r2SCAN+rVV10 run on Ni finished: bulk modulus B = 226 GPa; vs lab value: bulk modulus 183 GPa (isothermal)
WC run on diamond (C) finished: bulk modulus B = 435 GPa; vs lab value: bulk modulus 446 GPa (diamond)
PBE+SOC run on Ga2SeS, sheet, +2% biaxial strain in its plane finished: valence band maximum below the vacuum level = 5.9 eV
DFT-PBE run on TiMn2Ir5C2 (P4/mbm) finished: largest on-site spin moment = 3.980 μB
DFT-PBE run on potassium scandium molybdenum oxide (KScMo2O8) (P-3m1, no. 164), under 1.5 GPa pressure finished: cell volume per atom = 17 Å³/atom
PBEsol+U run on ordered Zr0.5Ti2.5N2O3 (Cm, no. 8) finished: reciprocal of the direction-averaged inverse hole effective mass = 0.958 m0
DFT-PBEsol run on AsNbO4 (Pna21, no. 33), uniaxial [001] strain of +0.8% finished: a-axis lattice constant = 5.438 Å, lattice parameter b = 4.890 Å, lattice constant c = 11.91 Å, density ρ = 4.862 g/cm³, mean nearest-neighbor separation = 1.857 Å, shortest Nb nearest-neighbour distance = 1.845 Å
hybrid DFT (HSE06) run on ordered Sn0.5Si0.5O2 (Cmmm, no. 65) finished: theoretical smallest direct gap = 3.638 eV
DFT-PBEsol run on CeZr (R-3m), +1.5% biaxial strain in the (0001) plane finished: theoretical bandgap energy = 0.0 eV
WC run on hafnium tungsten nitride (Hf2W2N5) (C2/m, no. 12) finished: average DOS within approximately ±0.2 eV of the Fermi level = 0.206 states/eV per atom
HSEsol run on ordered AlP0.5As0.5 (R3m, no. 160) (remark: doubtful: it includes the strain energy of another functional's geometry) finished: ΔE relative to the Cm configuration = 3.722 meV per atom
DFT-PBEsol run on Sr2HfTiO6 (P4/mmm), +1% uniaxial strain along [100], other dimensions held finished: conduction-band effective mass = 0.64 m0